uncoated rutile-phase SnO$_{2}$(110), ordered monolayer of the phosphonic acid C8H19O3P (R-PO(OH)2 → RPO3H* + H*, R = octyl, H* on a surface anion); BEEF-vdW on rev-vdW-DF2 geometries (remark: this kind of calculation missed its lab check; sensitive to the slab's thickness; at one density or more, not every molecule is bonded to the surface; at one density or more, a proton has passed between the heads, so the equation gives their average form; at one density or more, protons moved, so the layer isn't quite the equation's product); molecular areal density of lowest energy per molecule (candidates 2.33, 3.11 and 4.66) 2.33 molecules/nm²
uncoated rutile-phase TiO$_{2}$(110), ordered monolayer of the phosphonic acid C10H6F17O3P (R-PO(OH)2 → RPO3H* + H*, R = 1H,1H,2H,2H-perfluorodecyl, H* on a surface anion); BEEF-vdW on rev-vdW-DF2 geometries (remark: this kind of calculation missed its lab check; sensitive to the slab's thickness); molecular areal density of lowest energy per molecule (candidates 2.09, 2.61 and 3.49) 2.09 molecules/nm²
bare (001)-oriented monoclinic ZrO$_{2}$ surface, ordered monolayer of the alcohol C12H26O (R-OH → RO* + H*, R = dodecyl, H* on a surface anion); rev-vdW-DF2 (remark: this kind of calculation missed its lab check; at one density or more, includes a rearrangement of the surface); most favorable packing density by energy per molecule (2.48 or 3.73) 3.73 molecules/nm²
pristine α-Al$_{2}$O$_{3}$(0001), ordered monolayer of the thiol C12H23F3S (R-SH → RS* + H*, R = 12,12,12-trifluorododecyl, H* on a surface anion); optB88-vdW on rev-vdW-DF2 geometries (remark: this kind of calculation missed its lab check; at one density or more, protons moved, so the layer isn't quite the equation's product; at one density or more, includes a rearrangement of the surface; at one density or more, a surface atom has sunk, which raises the work function, and another form may be as low); molecular areal density of lowest energy per molecule (candidates 2.56, 3.41 and 3.83) 3.83 molecules/nm²